Calculations on the reaction Hf(MeCp)2Me(OMe) → Hf(MeCp)2(OMe)* + Me* (Hf(MeCp)2Me(OMe) = methoxo(methyl)bis(methylcyclopentadienyl)hafnium) on Ru(0001), with a full layer of H in fcc hollows (1.01 nm² cell, gas at 10 Pa) with transition-state theory on optB88-vdW//r²SCAN+rVV10 (remark: r2SCAN+rVV10 missed its lab check on sticking probabilities; another reaction may be faster; crowded by its periodic images; from a constrained structure, not a true saddle; with estimated vibrations) yield a lg(k/s⁻¹) for the reaction starting from the adsorbed state, 250 °C of 4.6.

Calculations on the reaction O-H* + MoO2Cl2 → O-MoO2Cl* + HCl at a full inhibitor layer of octylphosphonic acid (bound by OctPO3H2 + OH* → PC8H18O3* + H2O; 4.1 per nm²), less one molecule per cell, on OH-terminated amorphous SiO2 (4.1 OH nm⁻²) (1.45 nm² cell, gas at 10 Pa) with transition-state theory on rev-vdW-DF2//r²SCAN+rVV10 (remark: not checked against measurements; from a constrained structure, not a true saddle; one patch of a glass that a learned potential made; the reference layer relaxed to a lower form; the slab has a lower form; the top may be a constrained point on the way into the layer; with estimated vibrations) yield a lg(k/s⁻¹) for the reaction starting from the adsorbed state, 400 °C of 10.1, a log10 of the rate constant of the reverse reaction in s⁻¹ at 400 °C of 11.6 and a log10 of the fraction of impinging molecules that react at 400 °C of -5.0.

Calculations on the reaction Mo(cht)(CO)2* + H2 → MoH(CO)2(cht·H)* on amorphous HfO2 with an OH density of 6.7 nm⁻², functionalized through Mo(cht)(CO)3 → Mo(cht)(CO)2* + CO, cht = cycloheptatriene (1.19 nm² cell, gas at 10 Pa) with transition-state theory on HSE06-D3(BJ)//r²SCAN+rVV10 (remark: not checked against measurements; a barrierless path may exist; a lower path may exist; one patch of a glass that a learned potential made; the precursor's own reaction is doubtful; the reference surface relaxed to a lower form; the saddle may be that of another motion; the surface rearranged as it relaxed) yield a lg(k/s⁻¹) for the reaction starting from the adsorbed state, 250 °C of -1.9.

With transition-state theory on optB88-vdW//r²SCAN+rVV10, we obtain for the reaction Si(OH)(OtBu)3 → Si(OH)(OtBu)2* + OtBu* (Si(OH)(OtBu)3 = tris(tert-butoxy)(hydroxy)silane) at a full inhibitor layer of aniline (bound by aniline → C6H6N* + ½ H2; 2.7 per nm²) on clean tungsten (110) surface (1.48 nm² cell, gas at 10 Pa) (remark: not checked against measurements; from a constrained structure, not a true saddle; with estimated vibrations) a lg(k/s⁻¹) for the reaction starting from the adsorbed state, 250 °C of -45.2.

With transition-state theory on optB88-vdW//r²SCAN+rVV10, we obtain for the reaction [CH3S]* + Ru(tmm)(CO)3 → [CH3S]Ru(tmm)(CO)2* + CO (Ru(tmm)(CO)3 = tricarbonyl(trimethylenemethane)ruthenium) at a full inhibitor layer of methanethiol (bound by MeSH → CH3S* + ½ H2; 6.1 per nm²), less one molecule per cell, on clean copper (111) surface (1.48 nm² cell, gas at 10 Pa) (remark: not checked against measurements; an unconfirmed saddle; with estimated vibrations) a lg(k/s⁻¹) for the reaction starting from the adsorbed state, 250 °C of -4.6 and a log10 of the fraction of impinging molecules that react at 250 °C of -14.3.